{"formula": "Sr5MgIn4", "sg": "P4/mmm", "case": "(110) surface, 8.6 Å film", "xc": "HSE06 hybrid DFT", "remark": "doubtful: it includes the strain energy of another functional's geometry", "γ_surf [J/m2]": 0.57}
{"formula": "ordered In0.25Al0.75N", "sg": "#160", "case": "(11-20) surface, 4.8 Å thick film", "xc": "HSEsol+SOC", "remark": "doubtful: it includes the strain energy of another functional's geometry", "γ_surf [J/m2]": 2.12}
{"formula": "In3Se2S2", "sg": "#12", "case": "(001) surface, 6.6 Å thick film", "xc": "MS-B86bl", "remark": "doubtful: it includes the strain energy of another functional's geometry", "γ_surf [J/m2]": 0.15}
{"formula": "Pd4Ge", "sg": "Cmmm", "case": "(100) surface, 4.0 Å film", "xc": "mBEEF", "remark": "doubtful: it includes the strain energy of another functional's geometry", "γ_surf [J/m2]": 1.20}
{"formula": "Hf5Ru4Ni", "sg": "#123", "case": "(110) surface, 6.8 Å thick film", "xc": "HSE06 hybrid DFT", "remark": "doubtful: it includes the strain energy of another functional's geometry", "γ_surf [J/m2]": 2.37}
{"formula": "RhZn2Ga", "sg": "P21/m", "case": "(010) surface, 6.2 Å film", "xc": "GGA-PBEsol", "γ_surf [J/m2]": 1.34}
{"formula": "PdSeI2", "sg": "#2", "case": "(010) surface, 12.8 Å thick film", "xc": "MACE-MPA-0+D3(BJ) (machine-learned potential)", "γ_surf [J/m2]": 0.44}
{"formula": "TaCu2", "sg": "#191", "case": "(11-20) surface, 8.4 Å thick film", "xc": "rev-vdW-DF2", "remark": "doubtful: it includes the strain energy of another functional's geometry", "γ_surf [J/m2]": 2.44}
{"formula": "ordered Cd0.8Hg0.2Se", "sg": "#160", "case": "(11-20) surface, 8.6 Å thick film", "xc": "r2SCAN meta-GGA", "γ_surf [J/m2]": 0.31}
{"formula": "Pt6Cu5As", "sg": "Immm", "case": "(001) surface, 11.8 Å film", "xc": "r2SCAN meta-GGA", "γ_surf [J/m2]": 2.07}
{"formula": "Ir3Zn", "sg": "#139", "case": "(100) surface, 3.8 Å thick film", "xc": "r2SCAN+D3(BJ)", "γ_surf [J/m2]": 2.81}
{"formula": "Mg3Y3Cu2Ga", "sg": "#189", "case": "(10-10) surface, 6.4 Å thick film", "xc": "PET-OMat-S (machine-learned potential)", "γ_surf [J/m2]": 1.04}